DFT results

When random substitution of nickel by fluorine in Ni₂Al₃ in P3̄m1 (concentration 15% on the nickel sublattice, 6.0 per 100 sites overall) is calculated with LDA on PBEsol geometries (remark: many defects may have changed form on relaxing), the g(EF), electronic density of states per atom at the Fermi level is 0.26 states/(eV atom). When random substitution of tantalum by rhodium in Ta in Im3̄m (c = 12.0/100 per lattice site) is calculated with LDA on PBEsol geometries, the g(EF), electronic density of states per atom at the Fermi level is 0.91 states/(eV atom). We ran LDA on PBEsol geometries on random substitution of aluminum by titanium in CuAl₂ in I4/mcm (concentration 9% on the aluminum sublattice, 6.2 per 100 sites overall) and found that its g(EF), electronic density of states per atom at the Fermi level is 0.41 states/(eV atom). When amorphous Ru₄₅W₃₀C₂₅ (a-Ru₄₅W₃₀C₂₅) (formed by rapid cooling of the melt) is calculated with GGA-PBEsol (remark: some light atoms bonded to each other; a learned potential made the glass), the electronic DOS N(εF) per atom is 0.65 states/(eV atom). We ran GGA-PBEsol on random substitution of silicon by boron in CoSi in P2₁3 (24% of Si sites or 12.0 defects per 100 total sites, initial magnetic moments parallel) and found that its g(EF), electronic density of states per atom at the Fermi level is 0.66 states/(eV atom). We ran LDA on PBEsol geometries on random substitution of ruthenium by tungsten in Ru in P6₃/mmc (c = 6.2/100 per lattice site) and found that its g(EF), electronic density of states per atom at the Fermi level is 0.77 states/(eV atom). When a free-standing 1.16 nm diameter [110] nanowire of AuAl2 in Fm-3m (25 atoms per repeat, as Al16Au9) is calculated with RPBE on rescaled r2SCAN geometries, the g(EF), electronic density of states per atom at the Fermi level is 0.447 states/(eV atom). We ran RPBE on rescaled r2SCAN geometries on an isolated 0.98 nm thick (100) slab of Nb₃Al in Pm3̄n (7-layer slab, Al/Nb-terminated on both sides) (remark: functionals differ widely on its moments) and found that its g(EF), electronic density of states per atom at the Fermi level is 1.33 states/(eV atom). We ran RPBE on rescaled r2SCAN geometries on a freestanding NW (wire axis ∥ [100], D = 0.47 nm) of PtAl₂ in Fm3̄m (wire stoichiometry Al₄Pt₂, 6 atoms in the 1D unit cell) and found that its g(EF), electronic density of states per atom at the Fermi level is 0.448 states/(eV atom). When random substitution of aluminum by iridium in Al₃Sc in Pm3̄m (concentration 4% on the aluminum sublattice, 2.9 per 100 sites overall) is calculated with r2SCAN on PBEsol geometries, the g(EF), electronic density of states per atom at the Fermi level is 0.33 states/(eV atom). We ran RPBE on rescaled r2SCAN geometries on a freestanding NW (wire axis ∥ [21̄1̄0], D = 1.6 nm) of Al₃Ir in P6₃/mmc (wire stoichiometry Al₄₂Ir₁₄, 56 atoms in the 1D unit cell) (remark: partly reconstructed from the ideal cut; a slightly lower magnetic state may exist) and found that its g(EF), electronic density of states per atom at the Fermi level is 0.315 states/(eV atom). We ran PBEsol + non-self-consistent spin-orbit coupling on rescaled r2SCAN geometries on a freestanding NW (wire axis ∥ [101̄0], D = 0.97 nm) of NbSi₂ in P6₂22 (wire stoichiometry Nb₁₄Si₂₈, 42 atoms in the 1D unit cell) and found that its g(EF), electronic density of states per atom at the Fermi level is 0.401 states/(eV atom).